Computed values

Ru(0001) (clean surface), reaction Ru(tmm)(CO)3 → Ru(tmm)(CO)2* + CO* (Ru(tmm)(CO)3 = tricarbonyl(trimethylenemethane)ruthenium) at a full inhibitor layer of butanal (bound by butanal → C4H7O* + ½ H2; 3.8 per nm²), less one molecule per cell,, 1.57 nm² cell; r2SCAN+rVV10 (remark: the inhibitors move aside, over an unknown barrier); transition-state Bader charge of the reacting C atom 0.43 e
amorphous SiO2 with 4.1 OH per nm², reaction [C4H6O2]H* + RuO4 → [C4H6O2]ORuO2(OH)* at a full inhibitor layer of butanoic acid (bound by nPrCOOH + OH* → C4H7O2* + H2O; 3.4 per nm²), 1.45 nm² cell; r2SCAN+rVV10 (remark: one patch of a glass that a learned potential made; the slab has a lower form); transition-state Bader charge of the reacting C atom -0.06 e; transition-state Bader charge of the reacting H atom 0.40 e
Cu(111) (clean surface), reaction Hf(NMe2)4 → C8H23HfN4* + H* (by C-H scission; Hf(NMe2)4 = tetrakis(dimethylamido)hafnium) at a full inhibitor layer of iodoethane (bound by EtI → C2H5* + I*; 2.7 per nm²), less one molecule per cell,, 1.48 nm² cell; r2SCAN+rVV10 (remark: an unconfirmed saddle); transition-state Bader charge of the reacting C atom 0.55 e; transition-state Bader charge of the reacting H atom -0.23 e